rev-vdW-DF2//r2SCAN+rVV10 gives WCl₅ on the monoclinic HfO₂(1̄11) facet, hydroxylated with 2.3 terminal and 2.3 bridging OH per nm² and carrying 2.3 H₂O per nm² (associative (non-dissociative) adsorption at 0.76 nm⁻²) (remark: not checked against measurements; a bond of the surface opens) an adsorption energy (negative if bound) of -2.70 eV.

RPBE-D3//r2SCAN+rVV10 gives C₂H₆ adsorbed on F-terminated Si(100)-(2×1) with one F per dimer atom (associative (non-dissociative) adsorption at 0.85 nm⁻²) (remark: not checked against measurements) an adsorption energy (negative if bound) of -0.14 eV.

ωB97M-V//r2SCAN+rVV10 gives HI adsorbed on α-quartz SiO2(0001) with 9.7 geminal silanols per nm² (coverage 0.70 per nm², intact) (remark: the same calculation in r2SCAN+rVV10 missed its lab check) an adsorption energy (negative if bound) of -0.25 eV.

rev-vdW-DF2//r2SCAN+rVV10 predicts that Si(OEt)4 adsorbed on hydroxylated α-Al2O3(0001), with 15.3 bridging OH per nm² (associative (non-dissociative) adsorption at 0.73 nm⁻²) (remark: not checked against measurements) has an adsorption energy (negative if bound) of -0.99 eV.

rev-vdW-DF2 gives CHD* on Mo(321) (chd: 1,3-cyclohexadiene) (remark: this method missed its lab check) an adsorption energy (negative if bound) of -2.97 eV and a formation energy (against CH4(g) and H2(g)) of 3.58 eV.

r2SCAN+rVV10//rev-vdW-DF2 gives HCOOH on the (0001) surface of ruthenium (remark: the same calculation in rev-vdW-DF2 missed its lab check) an adsorption energy (negative if bound) of -1.02 eV and a formation energy (against H2O(g), CH4(g) and H2(g)) of 1.23 eV.

r2SCAN+rVV10 predicts that WOF₄(ads) on clean Cu(111) (associative (non-dissociative) adsorption at 1.14 nm⁻²) (remark: this method missed its lab check) has an adsorption energy (negative if bound) of -0.57 eV.

ωB97M-V//r2SCAN+rVV10 gives H2O adsorbed on amorphous Si3N4 with 4.3 F and 4.3 NH per nm² (coverage 0.86 per nm², intact) (remark: not checked against measurements; one small patch, and a learned potential made the glass; the surface is metastable, as it has a lower form; at best metastable, as a reacted form is lower in r2SCAN+rVV10) an adsorption energy (negative if bound) of -0.58 eV.